ReTa₄P₅ (space group I4/m) / r²SCAN, for the best-conducting or the mean polarisation / lowest plasmon resonance energy (max-conductivity or avg. polarization): 22.41 eV
CsSrHTe (space group P-6m2) / DFT-r2SCAN / formation enthalpy: -1.09 eV per atom
AcPaPt2P2 (space group P-3m1) / DFT-r2SCAN / majority-minus-minority spin polarisation of the current: 0.0 % / minimum plasma frequency over all directions: 1.79 eV / largest principal value of the plasma frequency tensor: 1.92 eV / bulk resistivity times mean free path, ρ_0λ: 39.7 10⁻¹⁶ Ω m² / best-axis ρλ product: 35.0 10⁻¹⁶ Ω m² / ρ_0λ along the worst transport axis: 42.6 10⁻¹⁶ Ω m²
NaScS2 (space group R-3m) / DFT-r2SCAN / total magnetic moment per atom: 0.00 μ_B/atom
Nb₃CuO₈ (space group P2₁/c) / r²SCAN+rVV10 / total magnetic moment per atom: 0.00 μ_B/atom
Ti₂B₂C (space group P6₃/mmc) / DFT-r2SCAN / formation enthalpy: -1.05 eV per atom
K3ScCl6 (space group P21/c) / derived from perturbation theory for the dielectric response (r²SCAN) / highest principal index of refraction: 1.65 / largest principal Born effective charge of Sc: 3.66 e
Co₂ScGe₂ (space group I4/mmm) / DFT-r2SCAN / solar absorption efficiency of a flat surface: 46 % / quasi-static Q_LSPR (−ε_1/ε_2) at 633 nm: 0.02 / R(633 nm): 46 % / visible light transmittance of a film 10 nm thick: 36 % / variation of reflectance R with polarisation at 633 nm: 26 points / ratio of the second-largest to the largest principal plasma energy: 0.96
Nb2WO7F (space group Cmmm) / r²SCAN+rVV10 / majority-minus-minority spin polarisation of the current: 0.0 % / root-mean-square Fermi speed ⟨v_F²⟩^(1/2): 5.17 10⁵ m/s / minimum plasma frequency over all directions: 1.58 eV / bulk resistivity times mean free path, ρ_0λ: 23.5 10⁻¹⁶ Ω m² / best-axis ρλ product: 10.1 10⁻¹⁶ Ω m² / ρ_0λ along the worst transport axis: 83.4 10⁻¹⁶ Ω m²
Pb2Bi2Te5 (space group P-3m1) / DFT-r2SCAN / mean screening shift of the Te 3d5/2 core level: 0.32 eV
Au₂Tl₂SiS₄ (space group Ibam) / DFT-r2SCAN / calculated bandgap energy: 1.88 eV
chalcopyrite CuBS₂ / Boltzmann equation in r²SCAN / relative coherence contribution to the lattice thermal conductivity at 300 K (BTE, r2SCAN): 2 % / mean phonon thermal conductivity at 300 K calculated with the r2SCAN functional: 11.6 W/(m·K) / max-to-min anisotropy ratio of the phonon thermal conductivity at 300 K from r²SCAN BTE calculations: 1.16 / worst-direction phonon thermal conductivity k_ph at 300 K (Boltzmann transport, r2SCAN): 11.02 W/(m·K) / average phonon broadening relative to mode frequency at 300 K from the BTE with the r2SCAN functional: 1.6 %
LiICl2 (space group R-3m) / an independent-particle absorption spectrum (r²SCAN+rVV10, shifted to HSE06's gap) / ε_∞ (IPA): 4.03 / spread of the absorption onset energy E_onset between polarisations: 1.96 eV / calculated absorption onset relative to the band gap: 1.13 eV
Bi₂PbCs₂Te₅ (space group R3m) / r²SCAN+rVV10 / theoretical density: 6.48 g cm⁻³ / energy relative to competing phases: 1 meV per atom / cohesive energy (E_coh): 2.92 eV per atom
alpha-BBO (barium metaborate) / DFT-r2SCAN / total magnetic moment per atom: 0.00 μ_B/atom
SbIO₆ (space group R3̄), element: Sb / r²SCAN+rVV10 / range of ¹²¹Sb isomer shifts across sites: 0.00 mm/s / nuclear quadrupole coupling constant (NQCC) of ¹²¹Sb: 0.88 mm/s